Computed values

Task: estimate the GGA-PBEsol result for the (10-10) surface of Cu2Ag (P-3m1) (11.7 Å thick film).
Answer: average DOS within approximately ±0.2 eV of the Fermi level 0.286 states/eV per atom